Simulation summary

## clean monoclinic HfO2(001) slab, surface O atom (bonded to 2 Hf, and to Hf of the adsorbate; 0.1 Å above the adsorbate-free surface's top heavy atom; one of 2 alike) beside intact adsorbed HfCp(NMe2)3, coverage 0.95 per nm²
r2SCAN ΔSCF on r2SCAN+rVV10 geometries results
remark: its lab check passed, but had no case like this; the surface is metastable, as it has a lower form; partly dissociated, with a bond stretched by over 18%; a bond of the surface opens
core-level O 1s binding energy (from the vacuum level of the adsorbate-free surface, calibrated to one measured line): 535.14 eV
core-level O 1s binding-energy shift (relative to the substrate's own line): -0.90 eV
initial-state part of the O 1s shift (relative to the substrate's own line): -0.81 eV
final-state (screening) part of the O 1s shift (relative to the substrate's own line): -0.09 eV

## α-cristobalite SiO2(101) with 4.9 single silanols per nm², O atom (in BrHOSb; bonded to H and Sb; accepting an H bond from O, donating an H bond to O) of the adsorbed product of the step O-SbBr2* + H2O → O-SbBr(OH)* + HBr (earlier: SbBr3 binds at O-H and loses Br as HBr), coverage 0.61 per nm²
r2SCAN ΔSCF on r2SCAN+rVV10 geometries results
remark: its lab check passed, but had no case like this; the product may have lower forms; less sure, as electrons probably drifted into a level that the hole pulls down
core-level O 1s binding energy (from the vacuum level of the adsorbate-free surface, calibrated to one measured line): 537.80 eV
core-level O 1s binding-energy shift (relative to the substrate's own line): -0.17 eV
final-state (screening) part of the O 1s shift (relative to the substrate's own line): -0.43 eV